According to rev-vdW-DF2, Ge2SbGaTe5 (space group P3m1) (+0.75% biaxial strain in the (0001) plane) has an average volume per atom of 28.6 A^3/atom.
According to PBEsol, AgCuClBr (space group P3m1, no. 156) has an average volume per atom of 23.3 A^3/atom.
At the GFN1-xTB (tight binding) level, PtNi7Si8 (space group Cm) (at 5 GPa) (remark: doubtful: it relaxed to a cell whose proportions differ from the given one's by over 8%) shows an average volume per atom of 13.6 A^3/atom.
At the PBEsol level, RbPbBr$_{3}$ (space group Pm-3m, no. 221) (at 2 GPa) shows an average volume per atom of 37.1 A^3/atom.